Computed values

Ta2WSe2Te4 (P3m1), neutral Ta-on-Te antisite (site 3 of 4), 36-atom cell; hybrid DFT (HSE06) (remark: doubtful: the cells may differ in a second way, such as a distortion that only some of them made, so their differences needn't come from the stated change); DOS within ~0.4 eV of EF 0.321 states/eV per atom
Co3CuAl2 (P4mm), (110) surface, 7.9 Å film; hybrid DFT (HSE06) (remark: doubtful: it includes the strain energy of another functional's geometry); γ_surf 1.14 J/m²
ReRa₂AgS₆ (Fm3̄m, cubic); DFT-PBEsol; average volume per atom 23.1 Å3/atom
NbNi (P4/mmm), (101) surface, 13.2 Å film; HSE12s; DOS within ~0.2 eV of EF 0.843 states/eV per atom
PdSc₃O, (100) thin film, thickness ≈ 9 Å, indices referred to the ordered cell, Bi substituted for the outermost Sc; DFT (r2SCAN); calculated bandgap energy 0.00 eV
CuRhHf₄ (101) (P4/mmm, tetragonal), 12.2 Å slab; DFT (r2SCAN); average nearest-neighbor distance 2.740 Å; distance between the top and bottom atomic planes of the slab 11.18 Å; separation of the closest pair of atoms 2.576 Å
LaRh3In4 (Im-3m); BEEF-vdW; average volume per atom 21.2 Å3/atom
ZrPtAl (P-62c), neutral Xe interstitial, 36-atom cell; r2SCAN+SOC (remark: doubtful: the average over energy may be far from the value at the Fermi level itself, and can even change the other way); DOS within ~0.4 eV of EF 0.393 states/eV per atom
IrFe₄, (110) thin film, ~9 Å thick ({310} of the parent cubic lattice), outermost Fe replaced by Mo; DFT (r2SCAN); WF 3.86 eV
InNi₂Zr₂ (100) (Cmmm, orthorhombic), 7.8 Å slab; BEEF-vdW; WF 4.07 eV
In₂Ba₃Ge₄ (110) (C2/m, monoclinic), 8.4 Å slab; hybrid DFT (HSE06) (remark: doubtful: it includes the strain energy of another functional's geometry); γ_surf 0.59 J/m²
GaY₂Si₂ (P4/mbm, tetragonal); DFT (r2SCAN); DOS within ~0.4 eV of EF 0.339 states/eV per atom
Rh₄TiMg₃ (112̄0) (R3̄m, rhombohedral), 8.7 Å slab; r2SCAN+D3(BJ); WF 4.27 eV
In₃P₂As (P6₃mc, hexagonal); mBEEF; electron band mass 0.06 m0
InZn₂Au₂ (100) (P4/mbm, tetragonal), 7.8 Å slab; DFT (r2SCAN); average nearest-neighbor distance 2.687 Å; distance between the top and bottom atomic planes of the slab 6.237 Å; separation of the closest pair of atoms 2.590 Å
Hg₂Cd₂SeTe₃ (Pmm2, orthorhombic); DFT (r2SCAN); a 4.577 Å; b lattice parameter 9.150 Å; c lattice constant 6.439 Å
NiPd₂VGe₂ (001) (P2₁/m, monoclinic), 21.6 Å slab; DFT-PBEsol; WF 4.42 eV
germanium disulphide (Fdd2, orthorhombic), Si replacing Ge (site 1 of 2), 1 of 12 replaced; DFT (r2SCAN); calculated widest DOS gap near the Fermi level EF 2.790 eV; calculated gap between the highest occupied and lowest unoccupied levels 2.790 eV [experimental value: undoped GeS2 (amorphous, glass): optical gap 3.2 eV (approximate)]
Al₅Ni₄Ti (110) (P4/mmm, tetragonal), 4.0 Å slab; DFT-PBEsol; total magnetic moment per atom 0.06 μB/atom
Hf6RhSn2 (P-62m), neutral Sn-on-Hf antisite (13-fold site), 27-atom cell; AM05; DOS within ~0.4 eV of EF 0.776 states/eV per atom
1T-silicon ditelluride, Br replacing Te, 1 of 18 replaced; rev-vdW-DF2; energy of substitution -1.12 eV
TiIrCoAl (F-43m), Mn substituting for Ir, 1 in 8; AM05; DOS within ~0.4 eV of EF 0.541 states/eV per atom; spin polarization around the Fermi energy 32.33 %; net spin magnetisation per cell 6.073 Bohr magnetons; highest spin moment of any atom 0.804 Bohr magnetons
NaCuBrI (P3m1), (11-20) surface, 8.7 Å film; AM05; electron affinity χ 2.04 eV
GaIr₂LaGe (100) (P4/nmm, tetragonal), 12.6 Å slab; r2SCAN+D3(BJ); DOS within ~0.2 eV of EF 0.511 states/eV per atom
PbCoLaGeSi (Imm2, orthorhombic); mBEEF; calculated bandgap energy 0.00 eV
Ni₇Co₂ (112̄0) (P3̄1m, trigonal), 8.5 Å slab; MACE-MPA-0 (machine-learned potential); γ_surf 2.64 J/m²
Ir₃W (Pm3̄m, cubic); DFT-PBEsol; formation enthalpy -0.28 eV/atom
ZnAu₂Ca₂ (100) (P4/mbm, tetragonal), 3.7 Å slab; MS0 (remark: doubtful: it includes the strain energy of another functional's geometry); γ_surf 0.81 J/m²
ZnCdS₂ (010) (Cm, monoclinic), 3.9 Å slab; DFT-PBEsol; electron affinity χ 3.63 eV
CrCo5 (Amm2); MEAM (force field) (remark: without LO-TO splitting); highest phonon wavenumber at q = 0 (without LO–TO splitting) 260 1/cm
AlAuMoTi (Pmmm, orthorhombic), Hf replacing Ti, 1 of 8 replaced; SCAN+rVV10 (remark: doubtful: it includes the strain energy of another functional's geometry); energy of substitution 0.28 eV
Ti2CoAl (Cm), V substituting for Ti (3-fold site), 1 in 18; DFT (r2SCAN) (remark: doubtful: it includes the strain energy of another functional's geometry); energy of substitution 0.19 eV